First-principles data

Calculations on Sc3Ru2Cu [P4/mmm] with optB88-vdW yield an average DOS within approximately ±0.4 eV of the Fermi level of 0.559 states/eV per atom.
Calculations on Zn replacing Al in CoGa$_{4}$Al [I4/mcm] (sublattice concentration 1/4) with r2SCAN+SOC yield an average DOS within approximately ±0.4 eV of the Fermi level of 0.406 states/eV per atom.
With GGA-PBEsol, we obtain for Ni$_{2}$GaP [P2$_{1}$/c] an average DOS within approximately ±0.4 eV of the Fermi level of 0.327 states/eV per atom, a G$_{H}$ of 63.40 GPa, an E$_{VRH}$ of 168.3 GPa, a Poisson's ratio (Hill) of 0.327, a longitudinal sound speed in the polycrystalline material of 5.774 km/s and a polycrystalline transverse sound velocity of 2.927 km/s.
Calculations on Sr$_{2}$AuIn$_{7}$ [Cmm2] with rev-vdW-DF2 yield an average DOS within approximately ±0.4 eV of the Fermi level of 0.304 states/eV per atom.
With r²SCAN, we obtain for a neutral Ag-on-Pt antisite in Y$_{2}$PtAg [P4/mmm] (cell size N$_{atoms}$ = 32) an average DOS within approximately ±0.4 eV of the Fermi level of 0.634 states/eV per atom.
With r²SCAN, we obtain for Au$_{6}$AgSn$_{8}$ [R$\bar{3}$] an average DOS within approximately ±0.4 eV of the Fermi level of 0.381 states/eV per atom.
Calculations on Se replacing S (site 5 of 6) in ZrNbSnS$_{6}$ [P3m1] (sublattice concentration 1/24) with r2SCAN+D3(BJ) yield an average DOS within approximately ±0.4 eV of the Fermi level of 0.262 states/eV per atom.
Calculations on a neutral Pt vacancy (next to 6 Te) in ordered PtSe$_{1.2}$Te$_{0.8}$ [P$\bar{1}$] (cell size N$_{atoms}$ = 30) with optB88-vdW yield an average DOS within approximately ±0.4 eV of the Fermi level of 0.356 states/eV per atom.
With HSE06+D3(BJ), we obtain for a neutral Pt vacancy (site 1 of 2) in Ta$_{2}$TiPt$_{2}$Se$_{10}$ [P1] (cell size N$_{atoms}$ = 30) an average DOS within approximately ±0.4 eV of the Fermi level of 0.167 states/eV per atom.
With HSE, we obtain for VNbMo$_{2}$O$_{10}$ [P4mm] an average DOS within approximately ±0.4 eV of the Fermi level of 0.118 states/eV per atom and a maximum spin magnetic moment on a single atom of 0.726 Bohr magnetons.
With r2SCAN+D3(BJ)+SOC, we obtain for Sb replacing P in Cu$_{2}$PS$_{4}$ [I$\bar{4}$2m] (sublattice concentration 1/8) an average DOS within approximately ±0.4 eV of the Fermi level of 0.694 states/eV per atom.
Calculations on Ni substituting for Pt in Pt6Ga8Ge [R-3] (1 in 12) with LDA yield an average DOS within approximately ±0.4 eV of the Fermi level of 0.221 states/eV per atom.